DFT results

5-atom Rh nucleus on a Cu(100) substrate, lowest-energy structure found, unreacted with the surface
functional: DFT (PBEsol)
remark: the same calculation in r2SCAN+rVV10 missed its lab check
energy released per atom when isolated adatoms aggregate into the cluster (positive if exothermic): 0.69 eV
energy per metal atom referenced to the bulk phase of the metal: 1.12 eV
Eb/n relative to isolated gas-phase atoms (positive = bound): 5.56 eV
E_frag (3 + 2 atoms, fragments adsorbed): 1.24 eV

Ti_4 on TiN(111) whose next N layer is fully replaced by O, lowest-energy structure found, unreacted with the surface
functional: DFT (PBEsol)
remark: the same calculation in r2SCAN+rVV10 missed its lab check; rests on an intact structure that is metastable against reacting with the surface; its magnetic state differs between methods; an idealized termination
energy released per atom when isolated adatoms aggregate into the cluster (positive if exothermic): -0.75 eV
adatom detachment energy (one atom, final state an isolated adatom): -1.06 eV
energy per metal atom referenced to the bulk phase of the metal: 0.24 eV
Eb/n relative to isolated gas-phase atoms (positive = bound): 5.58 eV
E_frag (2 + 2 atoms, fragments adsorbed): -0.91 eV